First-principles data

DFT-PBE run on zinc-blende TiC (F-43m), (110)-oriented surface, 10.0 Å thick layer finished: IP = 3.6 eV
SCAN run on wurtzite SiGe, (10-10)-oriented surface, hydrogen-terminated film, 13.6 Å thick finished: IP = 4.5 eV